Calculated properties

[LDA] Zr3GeS2Se6 in P1 (remark: doubtful: it includes the strain energy of another functional's geometry): energy of mixing from Zr2SSe3 and Ge2SSe3 in the P-1 structure = 49.52 meV/atom
[rMS-RPBEl] Hf5Bi4 in I4/m, neutral Bi interstitial, 27-atom cell: density of states within about 0.4 eV of the Fermi level = 0.792 states/eV per atom
[GAM] CuAg6Pd5Sn4 in Fmm2 (remark: doubtful: it includes the strain energy of another functional's geometry): energy of mixing from Cu3Ag3Sn2 and Ag3Pd3Sn2 in the Pmm2 structure = -8.898 meV/atom
[HSE06] Sc2Ir3Sn2 in R3m, neutral antisite Sn on the Ir sublattice (Sn_{Ir}) (site 2 of 3), 28-atom cell, chemical potentials of the pure elements (remark: doubtful: it includes the strain energy of another functional's geometry): formation energy = 3.02 eV
[N12] MnFe2PtNi2 in P4mm, (110) surface, 7.4 Å film (remark: not the ground state): magnetic moment = 1.80 μB/atom
[HSE06] MgCd5Se6 in R3, As substituting for Se (site 2 of 4), 1 in 12: calculated widest gap near the Fermi level = 1.465 eV, calculated gap between filled and empty levels = 0.000 eV
[WC] SnGe8Si3 in P3m1, As atom occupying a Ge lattice site (As_{Ge}) (site 1 of 8), substituted fraction x = 1/32 (remark: doubtful: it includes the strain energy of another functional's geometry): substitution energy = 0.36 eV
[PET-OMat-S (machine-learned potential)] La3PSe2 in C2/m: bulk modulus = 66 GPa
[r²SCAN+SOC] NbMoSi in P31m, Ga atom occupying a Si lattice site (Ga_{Si}) (9-fold site), substituted fraction x = 1/9: density of states within about 0.4 eV of the Fermi level = 0.449 states/eV per atom
[HSE06] BaSr2FeSn2O9 in P-3m1: formation energy = -2.13 eV/atom
[r²SCAN] Cd4Hg3S5Se2 in Cm, As substituting for S (site 4 of 5), 1 in 15: substitution energy = 1.59 eV
[HISS] Fe4Pt4Ni (100) surface in I4/mmm, film thickness 4.0 Å (remark: doubtful): spin polarisation near the Fermi level = -50.55 %
[PBEsol+D3(BJ)] SiO2 in I-42d, Pb atom occupying a Si lattice site (Pb_{Si}), substituted fraction x = 1/16 (remark: doubtful): calculated widest gap near the Fermi level = 3.369 eV [experimental value: undoped SiO2 (phase not stated): band gap 9.0 eV (indirect)]
[PBEsol] Ir2CoZn, slab model of the (100) surface, around 9 angstroms thick, outermost cobalt swapped out for nickel: mean distance to the nearest neighbour = 2.560 Å, height between the outermost atoms = 7.622 Å, distance from a replaced site to the nearest atom of the rest of the film = 2.530 Å
[HSE06] ScCr5 in C2/m: volume = 12.5 Å³/atom
[PBEsol] ordered Tl2S0.5Te0.5 in P-1: bulk modulus = 22 GPa